First-principles data

Within GGA-PBEsol, a free-standing 2D crystal of TiSe2 (-3% biaxial strain in its plane) is found to have a mean distance to the nearest neighbour of 2.513 Å, a height between the outermost atoms of 3.200 Å, a shortest distance from Se to its first shell of neighbours of 2.513 Å and a longest distance from Se to its first shell of neighbours of 2.513 Å. Pb2HfTiO6 (Pmm2) (-3% biaxial strain in the (001) plane, other dimensions held) was studied in GGA-PBE, where its mean distance to the nearest neighbour equals 2.034 Å, its shortest distance from O to its first shell of neighbours equals 1.781 Å and its longest distance from O to its first shell of neighbours equals 2.049 Å. Within GGA-PBE, a free-standing 2D crystal of Ge2SSe (+1.2% biaxial strain in its plane) is found to have a mean distance to the nearest neighbour of 2.469 Å, a height between the outermost atoms of 2.487 Å, a shortest distance from S to its first shell of neighbours of 2.398 Å and a longest distance from S to its first shell of neighbours of 2.530 Å. Within GGA-PBE, ScInGaN3 (P-3m1) (on the lattice of ScInAlN3) is found to have a mean distance to the nearest neighbour of 2.205 Å and a mean distance from the Ga site to its 6 nearest neighbours of 2.161 Å. w-BN (P63mc) (+3.38% shear strain between [1-100] and [11-20]) was studied in GGA-PBEsol, where its mean distance to the nearest neighbour equals 1.546 Å, its shortest distance from N to its first shell of neighbours equals 1.546 Å and its longest distance from N to its first shell of neighbours equals 1.575 Å. VC2 (P6/mmm) (on the lattice of VB2) was studied in GGA-PBE, where its mean distance to the nearest neighbour equals 1.920 Å and its mean distance from the C site to its 3 nearest neighbours equals 1.730 Å. Within GGA-PBE, cubic perovskite CaTiO3 (+2% biaxial strain in the (001) plane, other dimensions held) is found to have a mean distance to the nearest neighbour of 2.122 Å, a shortest distance from O to its first shell of neighbours of 1.940 Å and a longest distance from O to its first shell of neighbours of 1.979 Å. Within r²SCAN, Pb9Si7 (Cm) (on the lattice of Sn9Si7) is found to have a mean distance to the nearest neighbour of 2.729 Å and a mean distance from the Pb site to its 4 nearest neighbours of 2.942 Å. NaNbO3 (R3m) (-1.5% biaxial strain in the (0001) plane) was studied in GGA-PBE (remark: doubtful), where its mean distance to the nearest neighbour equals 2.019 Å and its shortest distance from O to its first shell of neighbours equals 1.887 Å. InGa3O6 (R3) (on the lattice of InAl3O6) was studied in GGA-PBEsol, where its mean distance to the nearest neighbour equals 1.897 Å and its mean distance from the Ga site to its 6 nearest neighbours equals 1.951 Å. Within GGA-PBE, ScCu (Pm-3m) (on the lattice of ScAg) is found to have a mean distance to the nearest neighbour of 2.976 Å and a mean distance from the Cu site to its 8 nearest neighbours of 2.976 Å. TiNbCN (Cm) (+1.5% biaxial strain in the (001) plane, other dimensions held) was studied in r²SCAN, where its mean distance to the nearest neighbour equals 2.173 Å, its shortest distance from Ti to its first shell of neighbours equals 2.129 Å and its longest distance from Ti to its first shell of neighbours equals 2.244 Å.